Computed values

[LDA] KLiTe in P4/nmm, -1.5% biaxial strain in the (001) plane: CBM effective mass = 0.23 m_0
[PBEsol] KScAg4O4 in I-4m2, at 5 GPa: CBM effective mass = 0.27 m_0
[AM05] ordered Cs0.5Rb0.5F in P4/mmm: CBM effective mass = 0.43 m_0
[LDA] Sn3ZnO4 in P4mm: CBM effective mass = 0.56 m_0
[PBEsol] Mg3ZnSn2O8 in R-3m: CBM effective mass = 0.24 m_0
[PBE] Te3MoO12 in R-3, biaxially strained by -0.5% in the (0001) plane: CBM effective mass = 0.63 m_0
[PBEsol] ScBi2FeO6 in R3, +1% biaxial strain in the (0001) plane (remark: not the ground state; doubtful): CBM effective mass = 3.56 m_0
[PBE] ordered AlAs0.25Sb0.75 in Cm, biaxially strained by -1.5% in the (010) plane (remark: doubtful): CBM effective mass = 0.12 m_0
[PBEsol] YLuSi2O7 in C2, -1.6% uniaxial strain along [001]: CBM effective mass = 0.49 m_0
[PBE+D3] β-InSe in P63/mmc, biaxially strained by -1.5% in the (0001) plane: CBM effective mass = 0.09 m_0; vs observed: unstrained InSe (phase not stated): electron mass 0.143 m_e
[PBE] Hf2ZrTiO8 in Amm2 (remark: doubtful): CBM effective mass = 1.34 m_0
[PBEsol] Na2La2Si3O10 in I4/mmm, -1.6% biaxial strain in the (001) plane: CBM effective mass = 1.23 m_0
[LDA] CdZnSeTe in P3m1, (11-20)-plane biaxial strain: +2.25%, cell clamped out of plane: CBM effective mass = 0.06 m_0
[PBEsol] Ta2O5 in Pmmn, biaxially strained by -0.5% in the (010) plane: CBM effective mass = 0.42 m_0
[PBE] GaAl4BN6 in Cm, at 6 GPa: CBM effective mass = 0.37 m_0
[mBJ] SnCdO2 in P4mm: CBM effective mass = 0.42 m_0
[PBEsol] Cu2InAlO4 in C2/m, (010)-plane biaxial strain: +1%, cell clamped out of plane: CBM effective mass = 0.49 m_0
[r²SCAN] RuTl3 in P42/mnm (remark: doubtful: the gap is so narrow that the bands may be inverted): CBM effective mass = 1.17 m_0
[GFN1-xTB (tight binding)] ordered MoS1.25Se0.75 in Cm, (100)-plane biaxial strain: -3.6%, cell clamped out of plane (remark: doubtful: it relaxed to a cell whose proportions differ from the given one's by over 8%): CBM effective mass = 0.84 m_0
[PBE] GaAl2P3 in P3m1: CBM effective mass = 0.35 m_0
[PBE+D2] ordered ZrBr2.5Cl1.5 in P1, biaxially strained by +2.4% in the (010) plane (remark: doubtful): CBM effective mass = 3.05 m_0
[PBEsol] Zn3SeTe2 in P3m1, biaxially strained by -1% in the (0001) plane: CBM effective mass = 0.09 m_0
[PBEsol+SOC] Rb2PdC2 in P-3m1: CBM effective mass = 0.42 m_0
[PBEsol] Na3Cr3GeO8 in P2/m, under uniaxial strain of -2% in the [010] direction (remark: doubtful): CBM effective mass = 2.00 m_0